{"compound": "SnCu3O4", "space_group": "P2/m", "system": "under 1.5 GPa pressure", "method": "r2SCAN meta-GGA", "a-axis lattice constant [Å]": 5.486, "b-axis lattice constant [Å]": 3.097, "c [Å]": 6.057, "calculated density [g cm⁻³]": 6.322, "average nearest-neighbor distance ⟨dNN⟩ [Å]": 1.891, "⟨dNN⟩ (Sn site, 6-fold coordination) [Å]": 2.061}
{"compound": "WRuIr2O8", "space_group": "Cmmm", "method": "DFT (PBE)", "a-axis lattice constant [Å]": 6.503, "b-axis lattice constant [Å]": 6.642, "c [Å]": 6.189, "calculated density [g cm⁻³]": 9.906, "average nearest-neighbor distance ⟨dNN⟩ [Å]": 1.964, "shortest center-to-vertex distance in the Ir coordination polyhedron [Å]": 2.007}
{"compound": "Mg2TlAlCl8", "space_group": "Cmmm", "system": "under 1 GPa pressure", "method": "DFT (PBEsol)", "a-axis lattice constant [Å]": 8.118, "b-axis lattice constant [Å]": 8.680, "c [Å]": 8.008, "calculated density [g cm⁻³]": 3.317, "average nearest-neighbor distance ⟨dNN⟩ [Å]": 2.427, "shortest center-to-vertex distance in the Cl coordination polyhedron [Å]": 2.284}
{"compound": "Ta3Nb2C5", "space_group": "C2/m", "system": "+1% uniaxial strain along [010]", "method": "r2SCAN meta-GGA", "a-axis lattice constant [Å]": 10.47, "b-axis lattice constant [Å]": 3.192, "c [Å]": 7.729, "calculated density [g cm⁻³]": 11.64, "average nearest-neighbor distance ⟨dNN⟩ [Å]": 2.223, "shortest center-to-vertex distance in the C coordination polyhedron [Å]": 2.211}
{"compound": "La2ScAlO6", "space_group": "P4/mmm", "system": "under 4 GPa pressure", "method": "DFT (PBE)", "a-axis lattice constant [Å]": 5.504, "c [Å]": 3.958, "calculated density [g cm⁻³]": 6.174, "average nearest-neighbor distance ⟨dNN⟩ [Å]": 2.074}
{"compound": "L11 NiCu", "system": "+3% uniaxial strain parallel to [0001]", "method": "DFT (PBEsol)", "a-axis lattice constant [Å]": 2.457, "c [Å]": 12.56, "calculated density [g cm⁻³]": 9.267, "average nearest-neighbor distance ⟨dNN⟩ [Å]": 2.457, "shortest center-to-vertex distance in the Ni coordination polyhedron [Å]": 2.457, "distance from Ni to its farthest first-shell neighbor [Å]": 2.529}
{"compound": "SrHfO3", "space_group": "R3m", "system": "at 5 GPa", "method": "DFT (PBEsol)", "a-axis lattice constant [Å]": 5.751, "c [Å]": 7.059, "calculated density [g cm⁻³]": 7.740, "volume strain εV [%]": -2.821, "experiment": "SrHfO3 (perovskite) at ambient pressure: density 7.74 g/cm³ (from unit-cell volume)"}
{"compound": "B3PSb2", "space_group": "P3m1", "method": "DFT (PBEsol)", "a-axis lattice constant [Å]": 3.544, "c [Å]": 8.700, "calculated density [g cm⁻³]": 5.385, "average nearest-neighbor distance ⟨dNN⟩ [Å]": 2.101, "shortest center-to-vertex distance in the B coordination polyhedron [Å]": 1.932, "distance from B to its farthest first-shell neighbor [Å]": 2.285}